First-principles data

Crystal & Space group & Case & Theory & Result \\
\hline
SrHf(BO$_3$)$_2$ & R$\bar{3}$, No. 148 & holes & HSE06+SOC & Seebeck coefficient at 600 K (doping 1e+18 per cm³) 778 μV/K; Seebeck coefficient at 600 K (doping 1e+19 per cm³) 579 μV/K; Seebeck coefficient at 600 K (doping 1e+20 per cm³) 382 μV/K; Seebeck coefficient at 600 K (doping 1e+21 per cm³) 190 μV/K \\
Ba3In2As4 & C2/c & at 300 K & r2SCAN+rVV10 & cubic forces at classical thermal displacements percent of harmonic 20; four phonon percent of heat carrying phonons scattering 10; tunnelling percent of conductivity 13 \\